DFT results

| Formula | Space group | Case | Method | Remark | E_surf [J/m^2] |
|---|---|---|---|---|---|
| CoNiB2 | #38 | (010) slab, film thickness 8.6 Å | PBEsol | - | 3.13 |
| CaCN2 (calcium carbodiimide) | #166 | (11-20) slab, film thickness 9.3 Å | MACE-MPA-0 (machine-learned potential) | - | 0.74 |
| δ1-molybdenum mononitride | - | (11-20) slab, film thickness 4.3 Å | LDA | doubtful: it includes the strain energy of another functional's geometry | 2.55 |
| PtCuSn2 | #164 | (11-20) slab, film thickness 8.2 Å | PBEsol | - | 1.16 |
| tetragonal tungstic oxide | #130 | (100) slab, film thickness 10.5 Å | PBEsol | - | 0.95 |
| ordered Hf0.75Ti0.25C | #123 | (110) slab, film thickness 6.8 Å | PBEsol | - | 1.92 |
| BaCa5 | #12 | (100) slab, film thickness 9.8 Å | PBE | - | 0.42 |
| NiPd | #166 | (11-20) slab, film thickness 6.7 Å | MEAM (force field) | - | 1.65 |
| Y2Sc2InN5 | I4/mmm | (110) surface, 4.8 Å film | LDA | doubtful: it includes the strain energy of another functional's geometry | 1.22 |
| LiNb2O5 | #59 | (010) slab, film thickness 6.1 Å | MACE-MPA-0 (machine-learned potential) | - | 0.68 |
| chalcopyrite CuGaSe2 | I-42d | (110) surface, 6.0 Å film | r2SCAN+D3(BJ) | doubtful: it includes the strain energy of another functional's geometry | 0.54 |
| CoNiSi | #31 | (100) slab, film thickness 3.7 Å | r2SCAN | doubtful: it includes the strain energy of another functional's geometry | 2.45 |
| TaWMo | I4mm | (110) surface, 9.0 Å film | EAM (force field) | - | 2.23 |
| Ta3CN2 | #38 | (010) slab, film thickness 4.6 Å | r2SCAN | doubtful: it includes the strain energy of another functional's geometry | 3.42 |
| WMoGe2Si2 | Amm2 | (010) surface, 4.6 Å film | r2SCAN+SOC | doubtful: it includes the strain energy of another functional's geometry | 1.95 |
| Ge3Si2C | #8 | (010) slab, film thickness 5.4 Å | PBE | doubtful: it includes the strain energy of another functional's geometry | 1.03 |
| BiP (bismuth monophosphide) | #160 | (11-20) slab, film thickness 8.1 Å | PBE+D3(BJ) | doubtful: it includes the strain energy of another functional's geometry | 0.74 |
| HfVN2 | #187 | (11-20) slab, film thickness 3.6 Å | PBEsol | - | 1.69 |
| D019 Fe3Ga | #194 | (0001) slab, film thickness 6.2 Å | PET-OMat-S (machine-learned potential) | - | 1.82 |
| Au3In | #139 | (100) slab, film thickness 6.2 Å | PET-OMAD-S (machine-learned potential) | - | 0.99 |
| ordered Al0.25Ga0.75N | #8 | (010) slab, film thickness 6.4 Å | PET-MAD-S 1.6 (machine-learned potential) | - | 2.03 |
| hexagonal tungsten mononitride | #187 | (11-20) slab, film thickness 8.5 Å | PBE | doubtful: it includes the strain energy of another functional's geometry | 1.62 |
| W2MoSi6 | C222 | (001) surface, 13.3 Å film | r2SCAN | doubtful: it includes the strain energy of another functional's geometry | 2.12 |
| InAl2BSb4 | #160 | (11-20) slab, film thickness 4.2 Å | PBE | doubtful: it includes the strain energy of another functional's geometry | 0.28 |
| Ag2CuSb | #31 | (010) slab, film thickness 10.3 Å | PET-OMat-S (machine-learned potential) | - | 0.32 |
| ZrTa | #65 | (010) slab, film thickness 9.5 Å | PBEsol | - | 1.82 |
| HfNbCrN3 | #156 | (11-20) slab, film thickness 7.9 Å | MACE-MPA-0 (machine-learned potential) | - | 2.03 |
| SrCaSbI | #123 | (110) slab, film thickness 6.6 Å | PBE+D3(BJ) | doubtful: it includes the strain energy of another functional's geometry | 0.38 |
| CuP2 (copper diphosphide) | #14 | (001) slab, film thickness 3.4 Å | PBEsol | - | 1.04 |
| wolframite-type scandium orthoniobate | - | (001) slab, film thickness 7.6 Å | r2SCAN | - | 1.49 |
| ordered In0.75Ga0.25As0.5Sb0.5 | #8 | (010) slab, film thickness 6.6 Å | r2SCAN | - | 0.54 |
| Ga2AlAs3 | #156 | (11-20) slab, film thickness 8.1 Å | PET-OMat-S (machine-learned potential) | - | 0.60 |